Ir2Pt6BeSi3 (P-4m2)
functional: r²SCAN
magnetization M: 0.00 μB/atom

NbVN (#129), spin-orbit: if heavy
functional: r²SCAN
r2SCAN resistivity of a square wire of width 8 nm at 300 K, including any spin-orbit correction: 24.6 uOhm cm

Cd3Ni2InO6 (C2/m)
functional: r²SCAN
width of the transparency window above the lowest plasmon: 0.00 eV
hyperbolic window width ΔE: 0.00 eV
CIE 1976 a,b chroma: 17
CIE L*: 35
CIELAB a*: -5
b* value: -17

ThNiPb (#186)
functional: r²SCAN
theoretical density: 11.44 g cm⁻³
decomposition energy ΔE_d (compound minus competing phases): 49 meV/atom
atomisation energy per atom: 4.99 eV atom⁻¹

BaC (I41/amd)
functional: r²SCAN
magnetization M: 0.36 μB/atom

Y2NbRu2 (#15)
functional: r²SCAN
magnetization M: 0.00 μB/atom

alpha-NaFeO2-type KBiSe2
functional: HSE06
density of states effective mass of holes calculated with the HSE06 hybrid functional: 10.30 m_0
density of states effective mass for electrons m_de with the HSE06 hybrid functional: 0.32 m_0
hole Fermi surface complexity factor (HSE06): 19.1
smallest eigenvalue of the HSE06 hole effective mass tensor: 1.01 m_0
maximum effective mass of holes over all directions with the HSE06 hybrid functional: 10.74 m_0
minimum vertical separation between the two highest valence bands near the VBM (HSE06): 0.44 eV

Sc2GaAl5 (#107)
functional: r²SCAN
theoretical density: 3.53 g cm⁻³
decomposition energy ΔE_d (compound minus competing phases): 48 meV/atom
atomisation energy per atom: 4.05 eV atom⁻¹
D(E_F): 0.40 per eV per atom